- C6H6S6 (space group P21/c), +2.4% uniaxial strain along [010], other dimensions held: HSE06+D3 longitudinal stress in uniaxial tension (+) or compression (−) 0.350 GPa
- CuAgNiCo (space group Pmm2), +1% uniaxial strain along [001], other dimensions held: PBEsol longitudinal stress in uniaxial tension (+) or compression (−) 2.445 GPa
- ordered Hg0.8Zn0.2Se0.2Te0.8 (space group R3m), +1% uniaxial strain along [0001], other dimensions held: GAM longitudinal stress in uniaxial tension (+) or compression (−) 0.524 GPa
- Co2Ru4Ni6Cu3 (space group C2/m), -2.25% uniaxial strain along [010], other dimensions held: HSE06 (remark: doubtful) longitudinal stress in uniaxial tension (+) or compression (−) -8.204 GPa
- L12 Pd3Fe, -2.4% uniaxial strain along [110], other dimensions held: HISS longitudinal stress in uniaxial tension (+) or compression (−) -7.585 GPa
- PdPtCo2 (space group P4/mmm), -0.5% uniaxial strain along [001]: SevenNet-l3i5 (machine-learned potential) longitudinal stress in uniaxial tension (+) or compression (−) -0.876 GPa
- ScLu3Sb4 (space group Pm-3m), +1.5% uniaxial strain along [111]: r2SCAN longitudinal stress in uniaxial tension (+) or compression (−) 0.752 GPa
- Bi2CuS3F (space group P21/m), +1% uniaxial strain along [010]: PBEsol (remark: doubtful: the cells may differ in a second way, such as a distortion that only some of them made, so their differences needn't come from the stated change) longitudinal stress in uniaxial tension (+) or compression (−) -0.251 GPa